At the DFT-r2SCAN level, SrCuAs2O7 [P21/c] shows a distance between the nearest arsenic and oxygen atoms of 1.65 Å, a distance between the nearest copper and oxygen atoms of 1.91 Å and a distance between the nearest strontium and oxygen atoms of 2.51 Å. According to DFT-r2SCAN, strontium palladium chromium oxide (SrPdCr2O8) [#147] has a distance between the nearest chromium and oxygen atoms of 1.62 Å, a distance between the nearest palladium and oxygen atoms of 2.13 Å and a distance between the nearest strontium and oxygen atoms of 2.66 Å. At the DFT-r2SCAN level, the Y-Mg-Pd compound YMg2Pd9 [#123] shows a distance between the nearest magnesium and palladium atoms of 2.76 Å, a nearest-neighbour Pd–Pd distance of 2.76 Å and a distance between the nearest yttrium and palladium atoms of 2.84 Å. According to r²SCAN+U, lithium nickel fluoride (Li6NiF8) [#225] has a distance between the nearest nickel and fluorine atoms of 1.97 Å and a distance between the nearest lithium and fluorine atoms of 2.03 Å.